Compound	System	Method	Remark	Bader partial charge on the reacting Cu atom in the transition-state structure [e]	Bader partial charge on the reacting Ru atom in the transition-state structure [e]	Bader partial charge on the reacting C atom in the transition-state structure [e]
Cu(111) (clean surface)	reaction Ru(tmm)(CO)3 → Ru(tmm)(CO)2* + CO* (Ru(tmm)(CO)3 = tricarbonyl(trimethylenemethane)ruthenium) at a full inhibitor layer of imidazole (bound by imidazole → C3H3N2* + ½ H2; 6.1 per nm²), less one molecule per cell,, 1.48 nm² surface unit cell	r²SCAN+rVV10	an unconfirmed saddle	0.45	0.77	0.84